First-principles data

## zincblende boron phosphide, Si on the B site (Si$_{B}$), charge state +1
HSE results
separation between the silicon atom and each of its 4 nearest phosphorus atoms: 2.16 Å
k$_{stretch}$(Si–P) for the 4 nearest P atoms: 15.2 eV/Å²